DFT results

PBEsol run on Al7Cu2NiPt2 (space group Cm), Au incorporated on the Cu sublattice (next to 8 Al), Au doping level: 25% finished: electronic DOS in a window of about ±0.4 eV centered on the Fermi energy = 0.416 states/eV per atom
vdW-DF3-opt2 run on PdRu5Zr6 (space group Immm), (001) slab, slab thickness = 13.8 Å (remark: doubtful: it includes the strain energy of another functional's geometry) finished: surface energy σ = 2.22 J/m²